Computed values

According to DD-RSH-CAM, boron substituting for tin (BSn) in ordered inverse spinel Zn2SnO4 (P4122, No. 91) has a distance from the B atom to its nearest neighbour, O (charge -1) of 1.36 Å and a displacement of the B atom from the lattice site (charge -1) of 1.10 Å.

At the DD-RSH-CAM level, boron substituting for oxygen (BO) in sapphire (Al2O3) shows a distance from the B atom to its nearest neighbour, O (charge +5) of 1.26 Å, a distance from the B atom to its nearest neighbour, O (charge +4) of 1.33 Å and a displacement of the B atom from the lattice site (charge +4) of 1.63 Å.